Calculated properties

| Compound | Symmetry | Case | Theory | Remark | Average DOS within approximately ±0.4 eV of the Fermi level [states/eV per atom] |
|---|---|---|---|---|---|
| ZrNb2Mo3C6 | P2/m | - | DFT (PBE) | - | 0.432 |
| Al₂Cu | #164 | aluminum-site gallium, biaxial ε∥ = +2% in (0001) ({111} in cubic indices), 1/18 substitution | DFT-LDA | doubtful | 0.293 |